Simulation summary

Task: estimate the r2SCAN+rVV10 result for rhombohedral Cs4Rb3KBr8 in R-3m, rhombohedral.
Answer: occupation n_5p per Cs atom 6.0, band center ε_5p − E_VBM of occupied Cs states -6.30 eV, occupation n_4p per Rb atom 6.0, band center ε_4p − E_VBM of occupied Rb states -8.67 eV, occupation n_3p per K atom 6.0 and band center ε_3p − E_VBM of occupied K states -11.53 eV

Task: estimate the r²SCAN result for rhombohedral ZnMnSeS in R3m, rhombohedral.
Answer: electron DOS effective mass 0.90 m_0, effective density of states for electrons at T = 300 K 2.1e+19 cm⁻³, energy separation to the next conduction band of the same spin 0.16 eV, hole mass 0.89 m_0, DOS effective mass m*_DOS (holes) 1.8 m_0 and NV (300 K) 6e+19 cm⁻³